Relaxed structures from a DFT study of NbSi2 (P6222); C40 structure, in tension along [0001]

They can include metastable forms, forms that only their symmetry keeps from distorting, and reference structures, such as a clean host or a free molecule. Many lattices were held, and may come from another functional.

The crystal (NbSi2), relaxed in r2SCAN with its tensile strain held at 1% and its other strains free:
{"group": "P6_222", "cell": {"a": 4.786, "c": 6.646}, "sites": [["Nb", "3d", 0, 0.5, "1/6"], ["Si", "6j", 0.1587, 0.3174, 0.5]]}

The crystal (NbSi2), relaxed in r2SCAN with its tensile strain held at 2.5% and its other strains free:
{"group": "P6_222", "cell": {"a": 4.772, "c": 6.744}, "sites": [["Nb", "3d", 0, 0.5, "1/6"], ["Si", "6j", 0.1593, 0.3186, 0.5]]}

The crystal (NbSi2), relaxed in r2SCAN with its tensile strain held at 5% and its other strains free:
{"group": "P6_222", "cell": {"a": 4.752, "c": 6.909}, "sites": [["Nb", "3d", 0, 0.5, "1/6"], ["Si", "6j", 0.1602, 0.3203, 0.5]]}

The crystal (NbSi2), relaxed in r2SCAN with its tensile strain held at 7.5% and its other strains free:
{"group": "P6_222", "cell": {"a": 4.73, "c": 7.073}, "sites": [["Nb", "3d", 0, 0.5, "1/6"], ["Si", "6j", 0.161, 0.322, 0.5]]}

The crystal (NbSi2), relaxed in r2SCAN with its tensile strain held at 10% and its other strains free:
{"group": "P6_222", "cell": {"a": 4.712, "c": 7.238}, "sites": [["Nb", "3d", 0, 0.5, "1/6"], ["Si", "6j", 0.1616, 0.3232, 0.5]]}

The crystal (NbSi2), relaxed in r2SCAN with its tensile strain held at 12.5% and its other strains free:
{"group": "P6_222", "cell": {"a": 4.698, "c": 7.402}, "sites": [["Nb", "3d", 0, 0.5, "1/6"], ["Si", "6j", 0.162, 0.324, 0.5]]}

The crystal (NbSi2), relaxed in r2SCAN with its tensile strain held at 15% and its other strains free:
{"group": "P6_222", "cell": {"a": 4.689, "c": 7.567}, "sites": [["Nb", "3d", 0, 0.5, "1/6"], ["Si", "6j", 0.1622, 0.3245, 0.5]]}

The crystal (NbSi2), relaxed in r2SCAN with its tensile strain held at 17.5% and its other strains free:
{"group": "P6_222", "cell": {"a": 4.676, "c": 7.731}, "sites": [["Nb", "3d", 0, 0.5, "1/6"], ["Si", "6j", 0.1628, 0.3257, 0.5]]}

The crystal (NbSi2), relaxed in r2SCAN with its tensile strain held at 22.5% and its other strains free:
{"group": "P6_222", "cell": {"a": 4.645, "c": 8.06}, "sites": [["Nb", "3d", 0, 0.5, "1/6"], ["Si", "6j", 0.1642, 0.3285, 0.5]]}

The crystal (NbSi2), relaxed in r2SCAN with its tensile strain held at 20% and its other strains free:
{"group": "P6_222", "cell": {"a": 4.661, "c": 7.896}, "sites": [["Nb", "3d", 0, 0.5, "1/6"], ["Si", "6j", 0.1636, 0.3271, 0.5]]}

The crystal (NbSi2), relaxed in PBEsol with its tensile strain held at 1% and its other strains free:
{"group": "P6_222", "cell": {"a": 4.761, "c": 6.641}, "sites": [["Nb", "3d", 0, 0.5, "1/6"], ["Si", "6j", 0.1599, 0.3198, 0.5]]}

The crystal (NbSi2), relaxed in PBEsol with its tensile strain held at 2.5% and its other strains free:
{"group": "P6_222", "cell": {"a": 4.748, "c": 6.74}, "sites": [["Nb", "3d", 0, 0.5, "1/6"], ["Si", "6j", 0.1604, 0.3208, 0.5]]}

The crystal (NbSi2), relaxed in PBEsol with its tensile strain held at 5% and its other strains free:
{"group": "P6_222", "cell": {"a": 4.728, "c": 6.904}, "sites": [["Nb", "3d", 0, 0.5, "1/6"], ["Si", "6j", 0.1612, 0.3224, 0.5]]}

The crystal (NbSi2), relaxed in PBEsol with its tensile strain held at 7.5% and its other strains free:
{"group": "P6_222", "cell": {"a": 4.708, "c": 7.068}, "sites": [["Nb", "3d", 0, 0.5, "1/6"], ["Si", "6j", 0.1618, 0.3236, 0.5]]}

The crystal (NbSi2), relaxed in PBEsol with its tensile strain held at 10% and its other strains free:
{"group": "P6_222", "cell": {"a": 4.691, "c": 7.233}, "sites": [["Nb", "3d", 0, 0.5, "1/6"], ["Si", "6j", 0.1623, 0.3245, 0.5]]}

The crystal (NbSi2), relaxed in PBEsol with its tensile strain held at 12.5% and its other strains free:
{"group": "P6_222", "cell": {"a": 4.677, "c": 7.397}, "sites": [["Nb", "3d", 0, 0.5, "1/6"], ["Si", "6j", 0.1626, 0.3252, 0.5]]}

The crystal (NbSi2), relaxed in PBEsol with its tensile strain held at 15% and its other strains free:
{"group": "P6_222", "cell": {"a": 4.665, "c": 7.561}, "sites": [["Nb", "3d", 0, 0.5, "1/6"], ["Si", "6j", 0.1628, 0.3256, 0.5]]}

The crystal (NbSi2), relaxed in PBEsol with its tensile strain held at 17.5% and its other strains free:
{"group": "P6_222", "cell": {"a": 4.655, "c": 7.726}, "sites": [["Nb", "3d", 0, 0.5, "1/6"], ["Si", "6j", 0.1634, 0.3268, 0.5]]}

The crystal (NbSi2), relaxed in PBEsol with its tensile strain held at 22.5% and its other strains free:
{"group": "P6_222", "cell": {"a": 4.614, "c": 8.055}, "sites": [["Nb", "3d", 0, 0.5, "1/6"], ["Si", "6j", 0.1643, 0.3285, 0.5]]}

The crystal (NbSi2), relaxed in PBEsol with its tensile strain held at 20% and its other strains free:
{"group": "P6_222", "cell": {"a": 4.636, "c": 7.89}, "sites": [["Nb", "3d", 0, 0.5, "1/6"], ["Si", "6j", 0.1639, 0.3278, 0.5]]}

The crystal (NbSi2), relaxed in RPBE with its tensile strain held at 1% and its other strains free:
{"group": "P6_222", "cell": {"a": 4.823, "c": 6.705}, "sites": [["Nb", "3d", 0, 0.5, "1/6"], ["Si", "6j", 0.1593, 0.3186, 0.5]]}

The crystal (NbSi2), relaxed in RPBE with its tensile strain held at 2.5% and its other strains free:
{"group": "P6_222", "cell": {"a": 4.809, "c": 6.804}, "sites": [["Nb", "3d", 0, 0.5, "1/6"], ["Si", "6j", 0.1598, 0.3197, 0.5]]}

The crystal (NbSi2), relaxed in RPBE with its tensile strain held at 5% and its other strains free:
{"group": "P6_222", "cell": {"a": 4.788, "c": 6.97}, "sites": [["Nb", "3d", 0, 0.5, "1/6"], ["Si", "6j", 0.1606, 0.3213, 0.5]]}

The crystal (NbSi2), relaxed in RPBE with its tensile strain held at 7.5% and its other strains free:
{"group": "P6_222", "cell": {"a": 4.767, "c": 7.136}, "sites": [["Nb", "3d", 0, 0.5, "1/6"], ["Si", "6j", 0.1614, 0.3227, 0.5]]}

The crystal (NbSi2), relaxed in RPBE with its tensile strain held at 10% and its other strains free:
{"group": "P6_222", "cell": {"a": 4.749, "c": 7.302}, "sites": [["Nb", "3d", 0, 0.5, "1/6"], ["Si", "6j", 0.1619, 0.3237, 0.5]]}

The crystal (NbSi2), relaxed in RPBE with its tensile strain held at 12.5% and its other strains free:
{"group": "P6_222", "cell": {"a": 4.737, "c": 7.468}, "sites": [["Nb", "3d", 0, 0.5, "1/6"], ["Si", "6j", 0.1622, 0.3244, 0.5]]}

The crystal (NbSi2), relaxed in RPBE with its tensile strain held at 15% and its other strains free:
{"group": "P6_222", "cell": {"a": 4.725, "c": 7.634}, "sites": [["Nb", "3d", 0, 0.5, "1/6"], ["Si", "6j", 0.1625, 0.325, 0.5]]}

The crystal (NbSi2), relaxed in RPBE with its tensile strain held at 17.5% and its other strains free:
{"group": "P6_222", "cell": {"a": 4.712, "c": 7.8}, "sites": [["Nb", "3d", 0, 0.5, "1/6"], ["Si", "6j", 0.163, 0.3261, 0.5]]}

The crystal (NbSi2), relaxed in RPBE with its tensile strain held at 22.5% and its other strains free:
{"group": "P6_222", "cell": {"a": 4.678, "c": 8.132}, "sites": [["Nb", "3d", 0, 0.5, "1/6"], ["Si", "6j", 0.1643, 0.3286, 0.5]]}

The crystal (NbSi2), relaxed in RPBE with its tensile strain held at 20% and its other strains free:
{"group": "P6_222", "cell": {"a": 4.695, "c": 7.966}, "sites": [["Nb", "3d", 0, 0.5, "1/6"], ["Si", "6j", 0.1637, 0.3275, 0.5]]}
